{"formula": "KSnH", "sg": "P2_1/m", "xc": "HSE06", "calculated VBM–CBM gap [eV]": 0.85}
{"formula": "Ag4HClBr2", "sg": "P2/m", "xc": "r2SCAN", "V/N [A^3/atom]": 19.8}
{"formula": "CuAsS", "sg": "Pmn2_1", "xc": "PBEsol", "electron-phonon resistivity at 300 K [micro-ohm cm]": 41.3}
{"formula": "Ag2MgSiO4", "sg": "I-42m", "xc": "N12", "orientationally averaged effective hole mass (harmonic average) [m_e]": 2.583}
{"formula": "Sc2SeSCl2", "sg": "Pmm2", "xc": "PET-OMat-S+D3(BJ) (machine-learned potential)", "maximum zone-centre vibrational frequency of the computational cell [1/cm]": 331.7, "mixing energy relative to ScSCl and ScSeCl in the Pmmn structure [meV atom⁻¹]": 9.283}
{"formula": "silver selenate", "sg": "Fddd", "xc": "LDA", "calculated VBM–CBM gap [eV]": 0.22}
{"formula": "AlBN2", "sg": "R3m", "case": "under 3 GPa", "xc": "SevenNet-l3i5 (machine-learned potential)", "V/N [A^3/atom]": 8.2}
{"formula": "NaRhSe2", "sg": "R3m", "xc": "PBEsol", "remark": "doubtful: two programs disagree under PBEsol", "orientationally averaged effective hole mass (harmonic average) [m_e]": 1.667}
{"formula": "Ti3Se2S4", "sg": "C2/m", "case": "under 1 GPa", "xc": "HISS", "remark": "doubtful", "calculated minimum direct energy gap [eV]": 1.260}
{"formula": "InB3N4", "sg": "P-43m", "case": "+2% biaxial strain in the (111) plane", "xc": "RS-DDH", "calculated minimum direct energy gap [eV]": 4.659}
{"formula": "Sr2TlTaO6", "sg": "C2/m", "xc": "PBEsol", "effective mass of electrons [m_e]": 0.36}
{"formula": "Pb2SeTe", "sg": "P-3m1", "xc": "r2SCAN", "remark": "without LO-TO splitting", "highest optical phonon frequency at Γ [1/cm]": 123}